P63mc BeO(10-10)/Fm-3m PbS(100) heterostructure / r2SCAN+rVV10 with HSE06 band edges (remark: this method missed its lab check) / conduction offset (film less substrate): 5.62 eV
PdIrSe4 (P2/m, monoclinic) / r2SCAN+rVV10 / field gradient Vzz (Ir): 11.0 ×10²¹ V/m² / field gradient's asymmetry (Ir): 0.17 / quadrupole coupling size (Ir): 216 MHz / highest NQR line (Ir): 109 MHz
Cr2RhPt (I-4m2, tetragonal) / r2SCAN + spin-orbit coupling / magnetic anisotropy constant: 4.49 MJ/m³ / magnetic anisotropy energy: 0.79 meV per magnetic atom
YAu2Zn (R-3m, rhombohedral), recoil-free γ-ray resonance absorption by gold-197 / r2SCAN / quadrupole splitting (Au): 1.66 mm/s / field gradient Vzz (Au): 15.6 ×10²¹ V/m² / field gradient's asymmetry (Au): 0.00
K2Ir(IO3)6 (R-3, rhombohedral) / r2SCAN / quadrupole coupling size (Ir): 692 MHz / highest NQR line (Ir): 346 MHz
Ni5Ir2GaSi2 (P4/mbm, tetragonal) / r2SCAN / field gradient Vzz (Ir): -11.2 ×10²¹ V/m² / field gradient's asymmetry (Ir): 0.89 / quadrupole coupling size (Ir): 220 MHz / highest NQR line (Ir): 124 MHz
Mn2ZnN (C2/m, monoclinic) / r2SCAN + spin-orbit coupling / magnetic anisotropy constant: 0.0065 MJ/m³ / magnetic anisotropy energy: 0.0010 meV per magnetic atom
AgHg3SbO6 (R-3c) / r2SCAN / field gradient Vzz (Hg): -60.5 ×10²¹ V/m² / field gradient's asymmetry (Hg): 0.11 / quadrupole coupling size (Hg): 566 MHz / highest NQR line (Hg): 284 MHz